DFT results

Formula  Space group  Theory  Remark  Mixing energy relative to Sc2ZrPt3 and Sc2ZrPd3 in the Immm structure [meV per atom]
Pd2 Pt1 Sc2 Zr1  #71  WC  doubtful: it includes the strain energy of another functional's geometry  7.182